Calculated properties

Q: What does r2SCAN+rVV10 give for AlNbO4 (001)/Sb2AsS2 (20-1)?
A: The separation work is 0.40 J/m^2, the shortest film–substrate distance is 3.01 Å and the interfacial dipole is 0.04 eV.

Task: estimate the r2SCAN+rVV10 result for Rh (111) on top of LaAlO3 (10−10) (remark: this method failed a lab check: a work of adhesion's change between two substrates).
Answer: ideal work of separation (W_sep) 1.35 J/m^2, adhesion work (no more than twice the surface energy of the metal) 1.35 J/m^2 and wetting angle 120 °

Task: estimate the r2SCAN+rVV10 result for ZrSi2 (001)/NbIr3 (110).
Answer: separation work 4.60 J/m^2, shortest film–substrate distance 2.29 Å and ΔΦ (ZrSi2 relative to NbIr3) -0.08 eV

Q: What does r2SCAN+rVV10 give for Mg3P2O8 (011)/NdNbO4 (010)?
A: The separation work is 0.84 J/m^2, the shortest film–substrate distance is 1.97 Å and the interfacial dipole is 0.55 eV.

Task: estimate the r2SCAN+rVV10 result for TiAl(101) on GaN(10−10) (wurtzite structure) (remark: this method failed its lab check).
Answer: ideal work of separation (W_sep) 2.96 J/m^2, adhesion work (no more than twice the surface energy of the metal) 2.96 J/m^2 and wetting angle 63 °

Task: estimate the r2SCAN+rVV10 result for Mo3Te4 (10-11)/CdP2 (010) (remark: this method failed a lab check: work of separation).
Answer: separation work 0.63 J/m^2

Q: What does r2SCAN+rVV10 give for Ag (111) on top of C-ended W2C (110)?
A: The ideal work of separation (W_sep) is 2.03 J/m^2, the adhesion work (no more than twice the surface energy of the metal) is 2.03 J/m^2, the wetting angle is 50 ° and the interfacial distance is 2.11 Å.

Q: What does r2SCAN+rVV10 give for BL AgNH3Br?
A: The interfacial work of separation is 0.314 J/m^2, the tangential interface stiffness (K_t) is 14.9 GPa/nm and the interlayer distance between facing atomic planes is 0.971 Å.

Task: estimate the r2SCAN+rVV10 result for Bi (0001) on top of MoB2 (01−12).
Answer: ideal work of separation (W_sep) 1.44 J/m^2, adhesion work (no more than twice the surface energy of the metal) 0.62 J/m^2, wetting angle 0 ° and interfacial distance 2.00 Å

Task: estimate the r2SCAN+rVV10 result for Ni3S2 (10-11)/CsGeI3 (11-20) (remark: this method failed a lab check: work of separation).
Answer: separation work 0.36 J/m^2

Task: estimate the r2SCAN+rVV10 result for cubic HfO2 (111)/Be2C (111).
Answer: separation work 0.67 J/m^2, shortest film–substrate distance 1.74 Å and interfacial dipole -0.01 eV

Q: What does r2SCAN+rVV10 give for β-W (110)/Ti3AlN (110)?
A: The separation work is 5.38 J/m^2, the shortest film–substrate distance is 2.56 Å and the ΔΦ (W relative to Ti3AlN) is 1.27 eV.